Simulation summary

[OFR2] CsAuTe2Se (C2/c), neutral Te vacancy, 40-atom cell: calculated largest gap near E_F = 0.855 eV, calculated occupied-unoccupied gap = 0.855 eV
[HSE06 hybrid DFT] Hf2TiSiC4 (P3m1), (11-20) surface, 6.8 Å film: IP = 3.8 eV
[r2SCAN meta-GGA] Fe3IrSi4 (No. 146), Al_Si defect (next to 6 Fe, 1 Ir and 6 Si), 1 in 16 (remark: doubtful: the cells may differ in a second way, such as a distortion that only some of them made, so their differences needn't come from the stated change): substitutional energy = -0.2 eV
[HSE06 hybrid DFT] IrPt8(110) surface (No. 139), 11.7 Å film: DOS near E_F (about ±0.2 eV) = 1.160 states/eV per atom
[r2SCAN meta-GGA] Sr2MgP2 (No. 36): formation energy per atom = -1.2 eV atom⁻¹
[HSE06 hybrid DFT] Sr2Zn5Ge3 (Cmm2), Li substituting for Zn (next to 1 Ge and 4 Zn), 1 in 15: substitutional energy = 0.2 eV
[DFT-LDA] In7GaP7Sb (No. 8) (remark: doubtful: the k-points may have missed a band edge, or a crossing of bands): calculated occupied-unoccupied gap = 0.026 eV
[DFT (PBEsol)] Ba3In2Ge2(010) surface (No. 71), 10.1 Å film: calculated band gap = 0.0 eV
[SOGGA] Sr6Pt2Au(11-20) surface (No. 162), 3.7 Å film (remark: doubtful: it includes the strain energy of another functional's geometry): surface energy = 0.7 J/m²
[HSEsol] Pb3Ti2SnO9 (No. 25): calculated largest gap near E_F = 3.166 eV, calculated occupied-unoccupied gap = 3.166 eV
[DFT (PBEsol)] Pd4P (I41/a), (001) surface, 5.6 Å film: DOS near E_F (about ±0.2 eV) = 0.636 states/eV per atom
[HSE06 hybrid DFT] ZrWSi(100) surface (No. 62), 10.4 Å film (remark: doubtful: it includes the strain energy of another functional's geometry): surface energy = 3.4 J/m²
[PET-OMAD-S (machine-learned potential)] ScZrSnC (No. 186): cell volume per atom = 18 A^3/atom
[BEEF-vdW] Fe2Ge, (110) film, about 11 Å thick, with Mn for the outermost Fe: net magnetic moment μ = 1.4 μB/atom
[PET-OMat-S (machine-learned potential)] Ti2Nb2C3 (C2/m) (remark: without LO-TO splitting): highest optical phonon frequency at Γ = 666 cm-1
[DFT (PBEsol)] Cd2SeS (No. 115) (remark: doubtful): ε_s = 11
[HSE06 hybrid DFT] Pb5SnSSe5 (No. 1): calculated largest gap near E_F = 0.616 eV, calculated occupied-unoccupied gap = 0.616 eV
[HISS] Sr2MgAg3Bi4 (C222), Na substituting for Sr, 1 in 6: DOS near E_F (about ±0.4 eV) = 0.118 states/eV per atom
[PBEsol+U] PuO2 (Fm-3m), P substituting for O, 6.25% P (remark: doubtful: the cells may be in different spin or electronic states, so their differences needn't come from the stated change): DOS near E_F (about ±0.4 eV) = 0.599 states/eV per atom, spin polarisation near the Fermi level = 47.42 %, cell spin magnetic moment = 31.47 μB, largest local spin magnetic moment μ_spin = 4.146 μB
[rVV10] Nb2Se3Te (No. 187), As_Te defect, 1 in 6: DOS near E_F (about ±0.4 eV) = 0.811 states/eV per atom
[r²SCAN-L] TiAl2 (No. 141), W_Ti defect, 1 in 8: DOS near E_F (about ±0.4 eV) = 0.489 states/eV per atom
[vdW-DF-cx] ZrRhCuIn, (110) film, about 9 Å thick: WF = 4.1 eV
[HSE06 hybrid DFT] TaNb4Mn5 (P4/mmm), (101) surface, 11.9 Å film: WF = 3.7 eV
[r2SCAN meta-GGA] Ga2AlAsS3 (No. 8): G_H = 28.28 GPa, Hill-averaged Young's modulus = 70.20 GPa, Poisson's ratio (Voigt–Reuss–Hill average) = 0.241, longitudinal sound velocity v_l (polycrystalline) = 4.823 km s⁻¹, aggregate shear-wave velocity V_S = 2.817 km s⁻¹, Debye temperature from elastic constants = 329.7 K
[r2SCAN meta-GGA] Mg2Ge2PSbAs2 (No. 5): aggregate shear-wave velocity V_S = 2.627 km s⁻¹, Debye temperature from elastic constants = 296.8 K
[r2SCAN meta-GGA] Ca5As4P4(010) surface (No. 12), 18.1 Å film: calculated band gap = 1.4 eV
[PET-OMat-S (machine-learned potential)] SrAg2GaSi (No. 107): cell volume per atom = 21 A^3/atom
[DFT-LDA] TiNiGe (P4/nmm), neutral Ti-on-Ni antisite, 24-atom cell: DOS near E_F (about ±0.4 eV) = 0.627 states/eV per atom
[GAM] Cd6S5Se (P2/m), P substituting for S (site 3 of 3), 1 in 10: calculated occupied-unoccupied gap = 0.000 eV
[HSE06 hybrid DFT] Hf6MoAl(100) surface (No. 139), 4.5 Å film: calculated band gap = 0.0 eV
[DFT (PBEsol)] La3Ga3Al (No. 2), Sr_La defect (next to 4 Al and 7 Ga), 1 in 12: DOS near E_F (about ±0.4 eV) = 0.685 states/eV per atom
[DFT-LDA] Cd4SSeTe2 (No. 25), neutral V_Te defect, 32-atom cell, from the pure elements: defect formation enthalpy ΔH_f = 2.3 eV